## ε-CoSi, Ag atom occupying a Si lattice site (AgSi), 3.12% Ag
r²SCAN+rVV10 results
remark: doubtful: the moment doesn't fit the electron count, so bands are partly filled on this k-mesh
net spin magnetisation per cell: 3.942 Bohr magnetons
largest local magnetic moment (spin contribution): 0.710 Bohr magnetons

## tetragonal LaCu2P2 (space group P4/nmm)
DFT (PBEsol) results
remark: without LO-TO splitting
ω_max(Γ): 336 cm-1

## orthorhombic K2TlPO4 (space group Imm2)
HSE06 hybrid DFT results
unit cell dimension a: 5.716 Å
lattice constant b: 8.188 Å
lattice parameter c: 6.068 Å
mass density: 4.415 g/cm3
average nearest-neighbor distance: 1.930 Å
minimum distance between any two atoms: 1.538 Å

## rhombohedral PdNiCu2 (11-20) surface (space group R-3m), 7.8 Å film
DFT (PBEsol) results
average nearest-neighbor distance: 2.436 Å
film thickness t from the outermost nuclear positions: 6.807 Å
minimum distance between any two atoms: 2.303 Å